DFT results

formula	space group	system	functional	remark	result
fluorinated (1̄11) face of monoclinic-phase HfO₂ carrying 18.3 fluorine atoms per square nanometer	-	surface Hf atom (bonded to 5 F and 3 O, and to N of the adsorbate; 1.6 Å below the adsorbate-free surface's top heavy atom) beside intact adsorbed N2H4, coverage 0.76 per nm²	r²SCAN+rVV10	the surface is metastable, as it has a lower form; a bond of the surface opens	d_min(Hf–F) 1.91 Å; longest Hf–F bond length 2.46 Å; d_min(Hf–O) 2.04 Å; longest Hf–O bond length 2.32 Å; d(Hf–N_ads) 2.57 Å
amorphous In2O3	-	In atom (bonded to 5 O; 3.90 Å from the defect) at interstitial H (charge -1; as H on metal; nearest metals In at 1.9 Å, In at 2.0 Å, In at 2.9 Å, In at 3.3 Å and In at 3.4 Å)	r²SCAN	such values missed their lab check, which had only other elements; a learned potential made the glass; the structure isn't a minimum in HSE06; usually not the lowest form at this charge; the sign means little, as η is near 1	nuclear quadrupole interaction constant C_Q(¹¹⁵In) -170 MHz; η (EFG) 0.90
reaction SiH4* + F* → SiH3* + HF* on Si-terminated PtSi(011) (axes b < a < c) precovered with 5.1 F per nm²	-	1.58 nm² cell	r²SCAN+rVV10//rev-vdW-DF2	not checked against measurements; it may split as it lands; the surface itself rearranges	reaction energy with each species adsorbed separately 0.48 eV
the aqueous equilibrium [Ru(C2H7NO)(H2O)4]²⁺ + H2O ⇌ [Ru(C2H7NO)(OH)(H2O)4]⁺ + H⁺	-	ligand, in any protonation state: ethanolamine	ωB97M-V/SMD//B3LYP-D4 with no outer waters and a literature proton hydration energy	this method missed its lab check; the method's mean absolute error on like measurements is 4.1 log units	pK_a at 25 °C 10.7; standard molar Gibbs energy of reaction at 25 °C 61.2 kJ mol⁻¹
HfO₂ on InGa₃Zn₂O₈ (both amorphous)	-	O vacancy with added N (charge +4; spin moment 1 μB; 0.3 Å into the amorphous HfO2 from the interface; nearest its centre are N at 0.0 Å, O at 1.3 Å and O at 1.4 Å) in a stack	PBEsol on HSE06 geometries	atoms' shifts narrowly missed their lab check; one small model of the interface; includes a wider rearrangement of the stack; atoms move off their sites	initial-state O 1s core-electron binding energy shift (ΔCEBE) induced by the defect on one atom lying 3.5 Å from its centre, the lower in value of 2 classes at that radius 0.43 eV; initial-state ΔBE(O 1s) due to the defect (avg. of 2 atoms, higher ΔBE of 2 site types 3.5 Å from defect center) 0.79 eV; initial-state O 1s BE with the defect minus that without it, for one atom 3.6 Å from the defect center 0.52 eV
wurtzite AlN	P63mc	Ga on Al's site next to Mg on Al's site, charge 0, spin 1/2, about Cs symmetry, nucleus: N with 3 Al at 1.84 to 1.88 Å and 1 Mg at 1.99 Å, 3.31 Å from the atom with the most spin, mean of 2 alike	r²SCAN on HSE06 geometries	in a test radical the isotropic part was over 25% off the all-electron value	¹⁴N Fermi contact hyperfine constant 2.69 MHz; dipolar hyperfine coupling T of ¹⁴N (A∥ = A_iso + 2T) 2.69 MHz
indium zinc oxide (amorphous, 5 In per 1 Zn)	-	Zn atom (bonded to 4 O at 1.90 to 2.19 Å), defect-free, quenched sample 7	r²SCAN with semicore states	such values missed their lab check; a learned potential made the glass	nuclear quadrupole coupling constant C_Q of ⁶⁷Zn 29.6 MHz
complexation reaction [Cu(C₂H₄NO₂)₂(H₂O)] + C₂H₄NO₂⁻ → [Cu(C₂H₄NO₂)₃]⁻ + H₂O in water	-	ligand, in any protonation state: glycinate	LC-ωPBE-D3(BJ)/SMD//B3LYP-D4 with no outer waters	the same calculation in ωB97M-V/SMD missed its lab check; the method's mean absolute error on like measurements is 10.4 log units	log10 of the stability constant at 25 °C 2.7
monoclinic zirconia	-	(Si_{Zr}–Si_{Zr}) defect complex, charge -1, spin 1/2, about C1 symmetry, nucleus: Si with 4 O at 1.64 to 1.67 Å, part of the defect, 5.87 Å from the atom with the most spin	HSE	this charge is never the stable one	net unpaired spin inside the atomic Voronoi polyhedron 0.000 electrons
Ti at the Ir(111)/bcc Ta(110) coincidence interface	-	one solute atom per 0.77 nm², matched at 6:5 surface cells, rotated by 19.5°, Ta strained by 0.8% and -1.3%	r²SCAN	not checked against measurements; an idealized interface, with no sites tried inside the Ta; the conductor would break within itself first	E_seg^FS, solute from a bulk substitutional site in Ir to the Ir fracture surface (negative = binding) -0.45 eV
isolated Pt atom adsorbed on 1L-WSe₂ at +3% biaxial strain	-	-	rev-vdW-DF2	the same calculation in r2SCAN+rVV10 missed its lab check on metal adatoms	ΔE_ads from the free atom (negative = exothermic) -2.941 eV
excess Au atom in non-crystalline SiO₂	-	Fermi level at mid-gap	HSE06 on r²SCAN geometries	not checked against measurements; a learned potential made the glass	most stable charge state 1 e